DFT results

In experiments on SiO2 (quartz, P3121), the mean surface energy is 0.78 J/m² (powder). When the (0001) surface of α-quartz SiO2 [P3_221] (thickness t = 7.4 Å) is calculated with Vashishta (force field), the surface energy is 0.35 J/m². When the (010) surface of Ge2BiSbTe5 [Cm] (thickness t = 12.1 Å) is calculated with DFT-r2SCAN, the surface energy is 0.13 J/m². When the (110) surface of barium silver antimonide Ba2AgSb [Fm-3m] (thickness t = 8.7 Å) is calculated with DFT-PBEsol, the surface energy is 0.50 J/m². When the (010) surface of HfTiS4 [Pc] (18.6 Å film) is calculated with DFT-r2SCAN (remark: doubtful: it includes the strain energy of another functional's geometry), the surface energy is 0.89 J/m².